Computed values

Q: What does DFT (r2SCAN) give for Ta3V3Rh2 in R32, No. 155?
A: The formation enthalpy is -0.34 eV atom⁻¹.

Q: What does r2SCAN+rVV10 shifted to the HSE06 gap give for MgCdMnTe3 in P3m1, No. 156?
A: The ordinary index n_o at 589 nm (E ⊥ c) is 2.73 and the n_c(589 nm) is 2.70.

Task: estimate the DFT (r2SCAN) result for ZnTeO4 in Pnc2.
Answer: single-crystal elastic constant C11 273 GPa, single-crystal elastic constant C12 105 GPa, single-crystal elastic constant C13 83.9 GPa, single-crystal elastic constant C22 249 GPa, single-crystal elastic constant C23 138 GPa and single-crystal elastic constant C33 291 GPa

Task: estimate the DFT (r2SCAN) result for MgCoIn4 in Pmma, No. 51.
Answer: formation enthalpy -0.01 eV atom⁻¹